Calculated properties

## ThIn3 (Pm-3m)
r²SCAN results
electrons per atom (filled shells, In 5p): 1.8
band centre from the Fermi level (filled shells, In 5p): -2.82 eV

## MoGaB (molybdenum gallium boride) (#63)
r²SCAN results
plasma frequency: 3.23 eV
rms Fermi velocity: 4.50 ×10⁵ m/s
resistivity times mean free path: 22.4 ×10⁻¹⁶ Ω m²
lowest plasma frequency: 2.31 eV
highest plasma frequency: 4.02 eV
resistivity times mean free path along best axis: 14.6 ×10⁻¹⁶ Ω m²

## Ba<sub>2</sub>NiFe<sub>10</sub>Sn<sub>2</sub>O<sub>22</sub> (#164)
r2SCAN+U results
hole mass (in the ab plane): 1.9 m_e

## Rb2PmHoS4 (P2/m)
r2SCAN+rVV10 results
distance to the next valence band: 0.00 eV

## RaMgBiH (radium magnesium bismuth hydride) (#156)
r2SCAN shifted to the HSE06 gap+SOC results
refractive index at long wavelengths: 2.99
electronic permittivity: 8.95
refractive index at 589 nm: 3.86
birefringence at long wavelengths: 0.292
birefringence at 589 nm: 0.557
onset of direct absorption at 1 per μm: 1.73 eV

## Rb<sub>3</sub>Au<sub>3</sub>Sb<sub>2</sub> (rubidium gold antimonide) (#166)
r2SCAN+rVV10 results
bulk modulus: 22 GPa

## Mg4Cu2Zn (R-3m)
r²SCAN results
width of hyperbolic range: 0.00 eV
mean interband ε2 from 800 to 2500 nm: 40

## Mg-Au-Sn compound Mg<sub>4</sub>Au<sub>3</sub>Sn (#166)
r²SCAN results
interband ε2 (0.5 eV): 65
interband ε2 (0.75 eV): 54
interband ε2 (1 eV): 71
interband ε2 (1.25 eV): 44
interband ε2 (1.5 eV): 31
interband ε2 (2 eV): 10